compound  space group  case  theory  remark  result
BiCu16Al15Se16S16  C2, no. 5  -  r2SCANh  -  net magnetization 0.00 Bohr magnetons per atom
Cd5OS4  I-4m2, no. 119  Si at the S position  the study of a defect (r2SCAN, along one configuration coordinate)  -  Huang–Rhys parameter S of the defect center 47.9
Ga4S3  Pnnm, no. 58  -  HSE06  -  calculated band gap E_g 1.45 eV
Mn4Fe8Ge3Si  C2/m, no. 12  -  r²SCAN  -  enthalpy of formation -0.01 eV per atom
wurtsalt ZnZrN2  -  -  HSE06 with spin-orbit coupling where it matters, averaged at 300 K, over all directions  -  HSE06 mean hole effective mass m_h* 0.67 m_0
Mg8Mn3O11  R-3m, no. 166  (10-122) surface plane  HSE06, as a correction to r2SCAN+U+rVV10  -  E_vac − E_VBM (HSE06) 4.54 eV; E_vac − E_CBM (HSE06, most stable face) 0.39 eV
Sr23Ni24CrO72  P1  -  r2SCAN+U  the magnetic order is undecided  net magnetization 0.03 Bohr magnetons per atom
Cd8Be8O15S  C2, no. 5  -  r2SCANh  -  enthalpy of formation -1.92 eV per atom
Heusler Co2FeSn  Fm-3m, no. 225  (110) surface plane, slab: large  RPBE  -  OH adsorption energy (RPBE) -0.26 eV; CO adsorption energy (RPBE) -1.58 eV; ΔE_OH* − ΔE_CO* calculated with RPBE 1.33 eV
YCo2Ge2  I4/mmm  (104) surface, no spin  r²SCAN  -  surface energy γ 1.56 J/m^2
Sc2TeSe2  Fddd, no. 70  (013) surface plane  HSE06, as a correction to r2SCAN+rVV10  about 0.3 eV more on a face of like energy  ionisation energy (IE) of the most stable crystal face calculated with HSE06 5.00 eV; depth of the HSE06 conduction band minimum below the vacuum level 4.48 eV
In12OsV3O28  Imm2, no. 44  -  r²SCAN  -  net magnetization 0.00 Bohr magnetons per atom